Calculated properties

With PBE, we obtain for Mg2TiSiO6 [R3] (+0.8% isotropic strain within the (10-10) plane) a calculated band gap of 3.33 eV.
With LDA, we obtain for Li4BaMgSi2 (lithium barium magnesium silicide) [Pmm2] a calculated band gap of 0.00 eV.
With PBE+rVV10L, we obtain for ilmenite magnesium titanium trioxide (at 9 GPa) a calculated band gap of 3.67 eV. In the lab, MgTiO3 (geikielite, R-3) at ambient pressure shows a band gap of 3.7 eV.
Calculations on W2MoGeSi5 [Fmm2] (+2.4% biaxial strain in the (001) plane) with PW91 yield a calculated band gap of 0.00 eV.
Calculations on GeSiC2 [R3m] (at 4 GPa) with GFN1-xTB (tight binding) yield a calculated band gap of 0.00 eV.
Calculations on Ga4TeSe3 [P3m1] with HSE06@PBE yield a calculated band gap of 1.09 eV.
Calculations on SnGeO4 [Pmn2_1] with WC yield a calculated band gap of 0.39 eV.
Calculations on Ti4CN3 [Cmmm] (uniaxially strained by +0.8% along [001]) with PBE yield a calculated band gap of 0.00 eV.